At the r²SCAN level, CuPt14TcO16 (space group P-1, triclinic) shows a volume of 12.8 Å^3/atom.

According to r²SCAN+rVV10, Rh4SnBi4Sb3 (space group P1, triclinic) has a volume of 23.2 Å^3/atom.